DFT results

PET-OMAD-S (machine-learned potential) gives TaNbAl6 (Cmmm) a shear modulus (Hill average) of 86.27 GPa, a Young's modulus (Hill average) of 209.1 GPa, a highest zone-centre vibration of the computed cell of 381.0 cm⁻¹, an energy of mixing from TaAl3 and NbAl3 in the I4/mmm structure of -0.814 meV/atom, a Poisson's ratio (Hill average) of 0.212 and a longitudinal speed of sound in a polycrystal of 6.383 km/s.